DFT results

Rh2In5 [C2/m] was studied in DFT-PBEsol, where its wavenumber of the lowest-lying optical phonon at the Brillouin zone centre (negative if imaginary) equals 64.22 cm^-1.
Within PET-OMat-S (machine-learned potential), Sb3Te2 [R-3m] (remark: doubtful: it relaxed to a cell whose proportions differ from the given one's by over 8%) is found to have a wavenumber of the lowest-lying optical phonon at the Brillouin zone centre (negative if imaginary) of 31.80 cm^-1.